Simulation summary

Calculations on an O atom (bonded to 4 Zn; 3.18 Å from the defect) at an O vacancy (charge 0; the missing O was bonded to 3 In and 1 Zn; nearest metals Zn at 1.8 Å, In at 1.8 Å, In at 2.5 Å, In at 2.7 Å and Zn at 3.8 Å) in amorphous InZnO_x (In/Zn = 2/1) with DFT-r2SCAN (remark: such values missed their lab check; a learned potential made the glass) yield a quadrupole coupling C_Q of ¹⁷O of 1.15 MHz and a field-gradient asymmetry η of 0.35.

Calculations on an O atom (bonded to 3 In; to 3 In and 1 Ga without the defect; 3.33 Å from the defect) at an O vacancy holding one H (charge -1; as H on metal; the missing O was bonded to 2 In and 1 Ga; nearest metals In at 1.9 Å, In at 2.0 Å, Ga at 2.8 Å, In at 3.4 Å and In at 3.4 Å) in amorphous In-Ga oxide (In:Ga = 2:1) with HSE06 on r2SCAN geometries (remark: such values missed their lab check; a learned potential made the glass; it may ionize in a larger cell; metals trap two of the electrons, and in HSE06 such forms are almost never as stable as charge +1; includes a lasting rearrangement of the glass) yield a quadrupole coupling C_Q of ¹⁷O of 5.25 MHz.

With r2SCAN with semicore states, we obtain for an O atom (bonded to 4 In at 2.10 to 2.34 Å) in amorphous InZnO_x (In/Zn = 5/1) (quenched structure 4, no defects) (remark: such values missed their lab check; a learned potential made the glass) a quadrupole coupling C_Q of ¹⁷O of 2.45 MHz.

Calculations on an O atom (bonded to 2 Ga and 1 Zn; 2.61 Å from the defect) at an O vacancy (charge +2; the missing O was bonded to 2 Ga and 1 Zn; nearest metals Ga at 2.0 Å, Zn at 2.5 Å, Zn at 3.1 Å, Ga at 3.2 Å and Zn at 3.4 Å) in amorphous InGaZnO_x (In/Ga/Zn molar ratio 1/3/6) with HSE06 on r2SCAN geometries (remark: such values missed their lab check; a learned potential made the glass; includes a lasting rearrangement of the glass) yield a quadrupole coupling C_Q of ¹⁷O of 5.18 MHz.

Calculations on an O atom (bonded to 4 In; 2.99 Å from the defect) at an O vacancy holding one H (charge -1; as H on metal; the missing O was bonded to 2 In and 1 Ga; nearest metals In at 1.6 Å, In at 2.1 Å, Ga at 2.4 Å, Zn at 3.6 Å and In at 3.9 Å) in amorphous InGaZnO_x (In/Ga/Zn molar ratio 10/1/1) with DFT-r2SCAN (remark: such values missed their lab check; a learned potential made the glass; it may ionize in a larger cell; metals trap two of the electrons, and in HSE06 such forms are almost never as stable as charge +1) yield a quadrupole coupling C_Q of ¹⁷O of -3.16 MHz and a field-gradient asymmetry η of 0.38.

With DFT-r2SCAN, we obtain for an O atom (bonded to 3 Ga; 2.63 Å from the defect) at an O vacancy holding one H (charge -1; as H on metal; the missing O was bonded to 1 In, 2 Ga and 1 Zn; nearest metals Zn at 1.9 Å, Ga at 1.9 Å, In at 2.5 Å, Ga at 2.9 Å and Ga at 3.1 Å) in amorphous InGaZnO4 (remark: such values missed their lab check; a learned potential made the glass; it may ionize in a larger cell; metals trap two of the electrons, and in HSE06 such forms are almost never as stable as charge +1; includes a lasting rearrangement of the glass) a quadrupole coupling C_Q of ¹⁷O of 5.55 MHz and a field-gradient asymmetry η of 0.48.

Calculations on an O atom (bonded to 1 In and 2 Ga at 1.83 to 2.17 Å) in amorphous In-Ga-Zn oxide (In:Ga:Zn = 3:2:1) (defect-free, quenched sample 8) with r2SCAN with semicore states (remark: such values missed their lab check; a learned potential made the glass) yield a quadrupole coupling C_Q of ¹⁷O of 4.90 MHz.

With r2SCAN with semicore states, we obtain for an O atom (bonded to 3 In and 1 Ga at 1.88 to 2.61 Å) in amorphous InGaZnO_x (In/Ga/Zn molar ratio 4/1/1) (quenched structure 6, no defects) (remark: such values missed their lab check; a learned potential made the glass; the sign means little, as η is near 1) a quadrupole coupling C_Q of ¹⁷O of 2.01 MHz.